Simulation summary

rhombohedral Hf₂Ru₃Sb₂ (space group R3m), (01-12) surface plane, terminated by half a plane of Ru over 2 Sb, from the bulk band edges
functional: r2SCAN meta-GGA
ionization energy: 4.40 eV

chalcopyrite AGSe, Si_Ga, at the chemical potential limit most favorable to the defect
functional: r2SCAN with HSE06 band edges
remark: further charges may be stable
formation energy with Fermi level at valence band top (charge +1): -0.39 eV
formation energy with Fermi level at valence band top (charge 0): 0.99 eV
formation energy with Fermi level at valence band top (charge -1): 3.13 eV